Computed values

At the HSE06 level, ZnLa2BaSe5 in I4/mcm, tetragonal shows a formation energy of -2.0 eV/atom.

At the PET-OMAD-S (machine-learned potential) level, Bi2Sc6PS3 in C2/m, monoclinic shows a formation energy of -1.5 eV/atom.

According to SG4, Ba2CN2Br2 in C2/m has a formation energy of -1.5 eV/atom.

At the PBEsol level, W3Nb3Ge2Si in P-62m, hexagonal shows a formation energy of -0.4 eV/atom.

At the r2SCAN level, CuNiCo in Imm2, orthorhombic shows a formation energy of 0.1 eV/atom.

According to LDA, Zr6ScGa2C3 in C2/m (remark: doubtful: it includes the strain energy of another functional's geometry) has a formation energy of -0.6 eV/atom.

At the N12 level, RbCdIrH6 in F-43m shows a formation energy of 0.1 eV/atom.

According to SevenNet-l3i5 (machine-learned potential), Hg4Zn2SeTe5 in Cm has a formation energy of -0.3 eV/atom.